DFT results

formula  symmetry  system  theory  remark  result
pristine Au(111)  -  band of the skeletal bend at N bonded to two Au and two C (mixed with the rock of CH3 bonded to N; the higher in wavenumber of 2 such; one mode per cell) at the reacting site after the step SiMe3(NMe2) → SiMe3* + NMe2*, computational cell 1.2 nm² in area  r²SCAN+rVV10  such values missed their lab check in r2SCAN+rVV10; the real surface's full reconstruction is left out; the product may have lower forms  ω_harm 488 cm^-1; harmonic frequency with H replaced by D 408 cm^-1
hydroxylated (101) face of α-cristobalite SiO2 with 4.9 OH nm⁻² present as single silanols  -  band of the bend of OH bonded to Si (mixed with the Si-O stretch of OH bonded to Si; one mode per cell) at the reacting site after the step O-MoCl4* + N2H4 → O-MoCl3(NHNH2)* + HCl (earlier: MoCl5 binds at O-H and loses Cl as HCl), computational cell 1.6 nm² in area  r²SCAN+rVV10  such values missed their lab check in r2SCAN+rVV10; the product may have lower forms  ω_harm 883 cm^-1
hydroxylated m-HfO2(-111) surface (OH coverage: 2.3 nm⁻² terminal, 2.3 nm⁻² bridging)  -  band of the Mo-O stretch of O bonded to Hf and Mo (one mode per cell) at the reacting site after the step O-MoO2Cl* + H2O → O-MoO2(OH)* + HCl (earlier: MoO2Cl2 binds at O-H and loses Cl as HCl), computational cell 1.3 nm² in area  r²SCAN+rVV10  such values missed their lab check in r2SCAN+rVV10; the product may have lower forms  ω_harm 825 cm^-1; harmonic frequency with H replaced by D 824 cm^-1
rutile germanium oxide  P4_2/mnm  H at an interstitial site neighboring a N atom occupying an O lattice site, charge 0, Cs symmetry, local vibrational mode: the 3rd highest of 3, a bend or wag of H across its bond to N  PBEsol at r²SCAN's lattice  -  harmonic vibrational wavenumber 1030 cm^-1
pristine Ru(0001)  -  band of the C-O stretch of O bonded to C and Ru (the lower in wavenumber of 2 such; one mode per cell) at the reacting site after the step W(CO)6 → W(CO)5* + CO*, computational cell 1.0 nm² in area  r²SCAN+rVV10  such values missed their lab check in r2SCAN+rVV10; the product may have lower forms  ω_harm 1518 cm^-1
germanium (001) (clean, 2x1 reconstruction)  -  band of the scissor of PH2 bonded to Ge (one mode per cell) at the reacting site after the step PH3(g) → PH2* + H* (at the two atoms of one dimer (bare Ge and bare Ge)), computational cell 2.6 nm² in area  rev-vdW-DF2  the product may have lower forms  ω_harm 1048 cm^-1
bare Mo(110)  -  band of the C-C stretch of CH3 bonded to C (mixed with the rock of CH3 bonded to C; symmetric N-C stretch of CH bonded to two C and N; the highest in wavenumber of 3 such; one mode per cell) at the reacting site after the step SiH3(NiPr2) → SiH3* + NiPr2*, 1.1 nm² cell  rev-vdW-DF2  such values missed their lab check in r2SCAN+rVV10; the product may have lower forms  ω_harm 899 cm^-1
zinc-blende aluminum arsenide  -  missing As atom neighboring a C atom occupying an As lattice site, charge 0, Cs symmetry, local vibrational mode: the highest of 11 found about its light atoms, mainly a stretch of Al-C  PBEsol at r²SCAN's lattice  the defect has a further local mode, which wasn't calculated  vibrational wavenumber in the harmonic approximation using a cell with 64 sites and a single k point 687 cm^-1